HfZrO2STe (P21) / DFT (LDA) / mean Zr–neighbor distance (3 nearest neighbors) 2.117 Å / mean Hf–neighbor distance (3 nearest neighbors) 2.077 Å